Calculated properties

ordered Ge0.5Si2.5N4 (space group I-4, #82), neutral Si monovacancy (site 1 of 2), periodic cell with 28 atoms / GGA-PBE / mean outward shift of the defect site's first shell of neighbours 0.122 Å / largest shift of a host atom 0.198 Å